{"formula": "Sc3BC3", "sg": "P4/mmm", "case": "(110) surface plane, 9.3 Å thick film", "xc": "r2SCAN+rVV10", "surface energy [J/m2]": 1.46}
{"formula": "BiNi2LaAs", "sg": "P4/nmm", "case": "(100) surface plane, 6.6 Å thick film", "xc": "DFT-PBEsol", "remark": "doubtful: the cells may differ in a second way, such as a distortion that only some of them made, so their differences needn't come from the stated change", "work function [eV]": 3.89}
{"formula": "PuB2C", "sg": "R-3m", "case": "neutral Pu vacancy (15-fold site), 24-atom supercell, referenced to the pure elements", "xc": "DFT-PBEsol", "formation enthalpy [eV]": 5.11}
{"formula": "Pu2Pd2In", "sg": "P4/mbm", "xc": "DFT-PBEsol", "remark": "not the ground state", "theoretical band gap [eV]": 0.00}
{"formula": "Cu2MnRb2Te4", "case": "(110) thin film, ~8 Å thick, indexed on the ordered crystal's axes, outermost Te replaced by S", "xc": "hybrid DFT (HSE06)", "work function [eV]": 4.57}
{"formula": "Al5Co2Hf", "sg": "I4/mmm", "xc": "DFT-PBEsol", "bulk elastic modulus [GPa]": 136}
{"formula": "NiFr2Cl6", "sg": "Fm-3m", "case": "(110) surface plane, 14.5 Å thick film", "xc": "EV93", "EA [eV]": 5.47}
{"formula": "HfCdF6", "sg": "Fm-3m", "case": "(001) surface plane, 4.2 Å thick film", "xc": "hybrid DFT (HSE06)", "ionisation energy [eV]": 10.62}
{"formula": "CaNi2In2", "sg": "I4/mmm", "case": "(100) surface, 6.5 Å film", "xc": "vdW-DF", "density of states within about 0.2 eV of the Fermi energy [states/eV per atom]": 0.617}
{"formula": "Mo3V8Ti", "sg": "P3m1", "xc": "DFT-PBEsol", "density of states within about 0.4 eV of the Fermi energy [states/eV per atom]": 0.815}
{"formula": "TaCu5", "sg": "P4/mmm", "case": "(110) surface, 5.7 Å film", "xc": "DFT (LDA)", "remark": "doubtful: it includes the strain energy of another functional's geometry", "surface energy [J/m2]": 2.46}
{"formula": "InZnTi4N2", "sg": "P-6m2", "case": "neutral Ti self-interstitial, 32 atoms per supercell", "xc": "DFT-PBEsol", "density of states within about 0.4 eV of the Fermi energy [states/eV per atom]": 0.534}
{"formula": "PbBa4At4", "sg": "C2/m", "xc": "TM", "remark": "doubtful: it includes the strain energy of another functional's geometry", "formation energy per atom [eV per atom]": -1.39}
{"formula": "RhRuSrP2", "sg": "I-4m2", "case": "(100) surface plane, 3.9 Å thick film", "xc": "HSE03", "remark": "doubtful", "density of states within about 0.2 eV of the Fermi energy [states/eV per atom]": 0.503}
{"formula": "BiMoTi4", "sg": "C2/m", "case": "(100) surface plane, 14.3 Å thick film", "xc": "DFT (r2SCAN)", "theoretical band gap [eV]": 0.00}
{"formula": "PtFeTi2", "sg": "P4/mmm", "case": "(110) surface plane, 4.0 Å thick film", "xc": "DFT (r2SCAN)", "theoretical band gap [eV]": 0.00}
{"formula": "CuCNS", "sg": "P63mc", "case": "Cu-site In, substituted fraction x = 1/18", "xc": "DFT (r2SCAN)", "substitutional energy [eV]": 0.82}
{"formula": "CoTaTe2", "sg": "P21/c", "case": "2D slab, 2 layers thick", "xc": "HSE06+D3(BJ)", "density of states within about 0.2 eV of the Fermi energy [states/eV per atom]": 0.146}
{"formula": "AgCl", "case": "(001) thin film, ~8 Å thick", "xc": "DFT (LDA)", "theoretical Eg (direct) [eV]": 2.401}
{"formula": "Ta3HfSi2", "sg": "Fmm2", "case": "neutral Si vacancy, 36-atom supercell, referenced to the pure elements", "xc": "DFT-PBEsol", "formation enthalpy [eV]": 3.73}
{"formula": "orthorhombic La2CoO4", "sg": "Cmce", "case": "neutral Co vacancy, 28-atom cell, from the pure elements", "xc": "DFT-PBEsol", "remark": "doubtful", "formation enthalpy [eV]": -0.91}
{"formula": "Bi2In2Ca", "sg": "P63/mmc", "xc": "DFT-PBEsol", "elastic tensor component C44 [GPa]": 16.69, "Poisson's ratio (Hill)": 0.292, "polycrystalline longitudinal sound velocity [km/s]": 2.943, "shear sound speed (polycrystalline) [km/s]": 1.595, "Debye temperature from elastic constants [K]": 164.2}
{"formula": "LuPo", "sg": "Fm-3m", "case": "Lu-site Zr, substituted fraction x = 1/16", "xc": "DFT (r2SCAN)", "lattice constant a [Å]": 6.203, "average of the 6 shortest interatomic distances from the doping site [Å]": 3.098, "per-atom volume change ΔV/V0 [%]": -0.448}
{"formula": "TaNbW6", "sg": "P4/mmm", "xc": "optB88-vdW", "density of states within about 0.4 eV of the Fermi energy [states/eV per atom]": 0.420}
{"formula": "Ga3RhCa", "sg": "I4mm", "case": "(100) surface plane, 10.5 Å thick film", "xc": "PET-OMat-S (machine-learned potential)", "surface energy [J/m2]": 0.82}
{"formula": "Ti2CAs", "sg": "R-3m", "case": "Ti-site vanadium, substituted fraction x = 1/14", "xc": "PBEsol+DMFT", "largest long-lived d-shell local moment in the paramagnetic state [μB]": 0.245, "instantaneous d-shell moment (maximum over sites) [μB]": 1.826}
{"formula": "CoPt2", "sg": "I4/mmm", "case": "(100) surface, 4.0 Å film", "xc": "DFT (r2SCAN)", "net magnetization [μ_B/atom]": 1.09}
{"formula": "Sn2O3", "sg": "R-3", "case": "2D slab, 2 layers thick", "xc": "DFT (LDA)", "hole eff. mass (directional harmonic avg.) [mₑ]": 2.386}
{"formula": "WAlO4", "sg": "Cmmm", "xc": "DFT (LDA)", "remark": "doubtful: it includes the strain energy of another functional's geometry", "formation energy per atom [eV per atom]": -2.89}
{"formula": "Sc5AsSe4", "sg": "Immm", "case": "neutral antisite As on the Se sublattice (site 1 of 2), 30 atoms per supercell", "xc": "N12", "density of states within about 0.4 eV of the Fermi energy [states/eV per atom]": 0.568}
{"formula": "ZnNiPt2", "sg": "I4/mmm", "case": "(100) surface plane, 3.9 Å thick film", "xc": "DFT (r2SCAN)", "density of states within about 0.2 eV of the Fermi energy [states/eV per atom]": 0.809, "spin polarization near the Fermi level [%]": -51.73, "largest atomic spin magnetic moment [μB]": 1.000}
{"formula": "Rb2HgGeSe4", "sg": "I-4", "case": "(100) surface, 11.6 Å film", "xc": "DFT (LDA)", "ionisation energy [eV]": 5.42}